With SG4, we obtain for tetragonal GeO4Ti [I-4m2, tetragonal] (-3.6% (110) biaxial strain) a volume of 10.7 Å³ per atom. Calculations on Ca2OTe [P4/nmm] with DFT-PBEsol yield a shear modulus (Hill average) of 19.56 GPa, a Young's modulus (Hill average) of 52.63 GPa, an elastic constant C11 of 85.95 GPa, an elastic constant C12 of 81.58 GPa and an elastic constant C13 of 19.27 GPa. Calculations on cubic AlAsO6Sr2 [Fm-3m, cubic] (+2% strain applied along the [111] axis) with hybrid DFT (HSE06) yield a calculated smallest direct gap of 3.094 eV. With DFT-PBEsol, we obtain for KNaS [P63/mmc] a hole mass (harmonic mean over directions) of 0.699 m_e. With DFT (LDA), we obtain for monoclinic ordered Cd0.75Zn0.25Te [Cm, monoclinic] a formation energy of -0.22 eV per atom. Calculations on TaW5 [Cmmm] (-1.2% uniaxial strain along [001]) with SevenNet-l3i5 (machine-learned potential) yield a lowest optical phonon at the zone centre (negative if imaginary) of 110.3 cm⁻¹. With OFR2, we obtain for CsRb2KH4 [Cmmm] an electron effective mass of 0.52 electron masses. With PET-OMat-S (machine-learned potential), we obtain for monoclinic As4MgSn2Zn [Pc, monoclinic] a formation energy of -0.24 eV per atom. With DFT (r2SCAN), we obtain for Sn2Pb3Se2Te3 [R3m] (-2.4% uniaxial strain along [1-100]) a lowest optical phonon at the zone centre (negative if imaginary) of -32.31 cm⁻¹. With DFT (r2SCAN), we obtain for cubic IrPt3Si8 [Pm-3m, cubic] a density of 8.823 g/cm³, a mean distance to the nearest neighbour of 2.465 Å, a lattice constant a of 5.735 Å and a mean distance from the Ir site to its 8 nearest neighbours of 2.456 Å. With PBEsol+SOC, we obtain for trigonal AlGaIn2P4 [P3m1, trigonal] a volume of 22.8 Å³ per atom. Calculations on hexagonal AsHg2PSr2 [P-6m2, hexagonal] with DFT (r2SCAN) yield a formation energy of -0.66 eV per atom.